Relaxed structures from a DFT study of C on O's site next to Mg on Hf's site in HfO2 (P21/c); on the O site with 3 Hf at a mean 2.08 Å

They can include metastable forms, forms that only their symmetry keeps from distorting, and reference structures, such as a clean host or a free molecule. Many lattices were held, and may come from another functional. Learned potentials proposed many of the starting structures, and made any amorphous part.

A supercell with the defect (1 C, 47 Hf, 1 Mg and 95 O atoms, charge -1, net moment 1 μB), relaxed in HSE06:
144
Lattice="-4.2489 10.3633 -5.2169 4.2489 10.3633 5.2169 11.0918 -5.1816 -5.2374" pbc="T T T"
Hf 7.756 5.562 -8.867
O 6.052 6.491 -7.905
O 6.659 3.874 -7.739
O 6.588 9.07 -7.717
O 8.535 11.17 -7.134
O 8.456 0.856 -7.028
O 3.338 6.032 -7.021
O 8.421 5.944 -6.906
Hf 5.05 10.144 -6.752
Hf 5.084 4.972 -6.746
Hf 7.319 7.569 -6.364
Hf 7.307 2.402 -6.324
Hf 2.178 7.553 -6.302
O 9.066 3.42 -6.083
O 9.016 -1.732 -6.046
O 3.906 3.446 -6.025
O -1.187 8.623 -6.029
O 3.895 8.644 -6.025
O 9.032 8.652 -6.028
O 10.903 -3.903 -5.354
O 10.844 1.285 -5.353
O 0.675 11.582 -5.35
O 5.764 11.62 -5.36
O 5.744 1.259 -5.346
O 0.613 6.439 -5.328
O 5.74 6.445 -5.334
O 10.845 6.45 -5.34
O 10.868 11.601 -5.342
O 6.223 3.931 -5.126
O 1.104 9.094 -5.101
O 6.214 9.108 -5.117
O 8.089 12.049 -4.474
O 8.043 1.745 -4.43
O 2.935 6.902 -4.427
O 8.029 6.942 -4.419
O 2.963 12.075 -4.431
Hf 9.762 2.825 -4.172
Mg -0.283 13.09 -4.243
Hf 4.661 13.172 -4.155
Hf 9.817 -2.39 -4.148
Hf 4.653 2.809 -4.145
Hf -0.471 8.019 -4.125
Hf 4.658 7.987 -4.143
Hf 9.755 7.979 -4.137
Hf 9.789 13.21 -4.148
C -2.57 12.802 -3.858
Hf 6.878 0.221 -3.707
Hf 11.911 0.213 -3.736
Hf 1.763 5.401 -3.704
Hf 6.874 5.417 -3.714
Hf 12 5.397 -3.705
Hf 1.75 10.601 -3.696
Hf 6.882 10.579 -3.712
Hf 11.984 10.585 -3.69
Hf 6.874 15.762 -3.7
O 8.608 4.342 -3.452
O -1.589 9.628 -3.472
O 8.585 -0.871 -3.441
O 3.485 4.321 -3.438
O 3.476 9.483 -3.407
O 8.599 9.499 -3.415
O 8.57 14.648 -3.415
O 3.474 14.671 -3.419
O 10.435 1.342 -2.756
O 5.294 1.334 -2.736
O 0.183 6.515 -2.725
O 5.317 6.523 -2.727
O 10.434 6.515 -2.73
O 0.241 11.681 -2.689
O 5.321 11.695 -2.745
O 10.421 11.72 -2.738
O 5.295 16.882 -2.729
O 5.781 -1.334 -2.501
O 0.665 3.849 -2.517
O 5.794 3.846 -2.532
O 10.906 3.837 -2.514
O 0.675 9.007 -2.499
O 5.793 9.028 -2.5
O 10.896 9.033 -2.498
O 5.778 14.207 -2.509
O 0.602 14.274 -2.482
O 7.61 0.882 -1.835
O 12.744 6.045 -1.821
O 2.503 6.052 -1.831
O 7.626 6.053 -1.818
O 7.621 11.24 -1.823
O 2.533 11.252 -1.813
O 2.482 16.411 -1.797
O 2.473 0.851 -1.729
Hf 4.233 -0.205 -1.513
Hf 4.227 4.935 -1.521
Hf -0.913 4.971 -1.543
Hf 9.344 4.959 -1.542
Hf 4.217 10.14 -1.537
Hf 9.335 10.149 -1.531
Hf -0.866 10.177 -1.537
Hf 4.205 15.33 -1.536
Hf -0.835 15.325 -1.446
Hf 1.377 2.449 -1.094
Hf 6.425 2.393 -1.082
Hf 11.589 2.351 -1.115
Hf 1.329 7.539 -1.097
Hf 6.441 7.545 -1.087
Hf 11.565 7.552 -1.082
Hf 1.302 12.736 -1.121
Hf 6.439 12.739 -1.093
Hf 1.34 17.936 -1.076
O 3.074 3.449 -0.851
O 13.29 3.448 -0.833
O 8.184 3.453 -0.827
O 3.033 8.641 -0.79
O 8.151 8.648 -0.805
O 3.03 13.825 -0.818
O 4.865 6.441 -0.118
O 9.987 6.428 -0.118
O 4.879 11.618 -0.128
O 0.171 4.006 0.047
O 5.435 3.949 0.065
O 10.496 3.913 0.092
O 0.258 9.118 0.112
O 5.347 9.108 0.118
O 10.457 9.102 0.107
O 0.24 14.288 0.14
O 5.344 14.287 0.096
O 0.236 19.501 0.108
O 2.112 6.786 0.773
O 7.169 6.9 0.803
O 12.316 6.886 0.788
O 2.068 12.074 0.783
O 7.171 12.086 0.814
O 2.045 17.309 0.838
Hf 3.787 7.972 1.079
Hf 8.884 7.991 1.081
Hf 3.779 13.161 1.061
Hf 5.978 5.362 1.51
Hf 6.003 10.579 1.532
O 2.211 3.68 1.69
O 2.609 9.464 1.816
O 7.721 9.506 1.809
O 2.606 14.677 1.792
O 4.404 6.497 2.492
O 4.437 11.689 2.475
O 4.929 9.015 2.716
Hf 3.387 10.154 3.698
